DFT results

TiTa3Mo4 (P4/mmm, tetragonal), neutral Ta monovacancy (site 1 of 3), relative to the pure elements, supercell of 32 atoms by HSE06 hybrid DFT (remark: doubtful: it includes the strain energy of another functional's geometry) → formation energy 4.36 eV
TaMo2Si6 (C222), neutral Si vacancy (next to 2 Mo, 5 Si and 3 Ta), 36-atom cell, from the pure elements by r²SCAN+SOC (remark: doubtful: it includes the strain energy of another functional's geometry) → formation energy 1.84 eV
Al4AsSb3 (I-42m, tetragonal), neutral Sb monovacancy (site 2 of 3), relative to the pure elements, supercell of 32 atoms by HSE06 hybrid DFT (remark: doubtful: it includes the strain energy of another functional's geometry) → formation energy 3.98 eV
Ga2Al5PAs6 (Cm, monoclinic), neutral P-on-Ga antisite (next to 4 As), relative to the pure elements, supercell of 28 atoms by PET-OMat-S (machine-learned potential) → formation energy 2.27 eV
Pd12Zn3Bi (P4/mmm, tetragonal), neutral Bi-on-Pd antisite (site 3 of 5), relative to the pure elements, supercell of 32 atoms by r2SCAN meta-GGA → formation energy 0.09 eV
Fe2CoAl4 (I4/mmm, tetragonal), neutral Fe monovacancy, relative to the pure elements, supercell of 28 atoms by DFT (PBEsol) → formation energy 0.78 eV
In8As7Sb (R3, rhombohedral), neutral As-on-In antisite (site 2 of 4), relative to the pure elements, supercell of 32 atoms by DFT (PBEsol) → formation energy 0.66 eV
Nb2SSe3 (P-6m2, hexagonal), neutral S monovacancy, relative to the pure elements, supercell of 36 atoms by r²SCAN+D3(BJ) → formation energy 2.37 eV
In3Ga3P4As2 (Pmm2, orthorhombic), neutral P-on-In antisite (next to 2 As and 2 P), relative to the pure elements, supercell of 24 atoms by DFT (PBEsol) (remark: doubtful: the cell isn't fully relaxed) → formation energy 1.91 eV
WPtNi2 (I-4m2, tetragonal), neutral W-on-Ni antisite (site 2 of 2), relative to the pure elements, supercell of 36 atoms by r2SCAN meta-GGA → formation energy 1.44 eV
TiSi3TaC5 (P3m1, trigonal), neutral Ti monovacancy, relative to the pure elements, supercell of 40 atoms by HSE06 hybrid DFT (remark: doubtful: it includes the strain energy of another functional's geometry) → formation energy 6.51 eV
K2PbHfSe4 (P2/m, monoclinic), neutral K monovacancy (site 1 of 2), relative to the pure elements, supercell of 32 atoms by DFT (PBEsol) → formation energy 2.13 eV